Computed values

r2SCANh gives rhombohedral Al₆Ge₅ (space group R3̄c) a magnetization M of 0.00 Bohr magnetons per atom.

r2SCAN predicts that tetragonal Er₂Mg₂Ru (space group I4/mmm) (remark: 4f moments left out) has a magnetization M of 0.00 Bohr magnetons per atom.

HSE06 predicts that rhombohedral Cu₃S₃Tm (space group R3̄) (remark: 4f moments left out) has a magnetization M of 0.00 Bohr magnetons per atom.

r2SCAN gives cubic CuPt₂S₄ (space group Fd3̄m) a magnetization M of 0.00 Bohr magnetons per atom.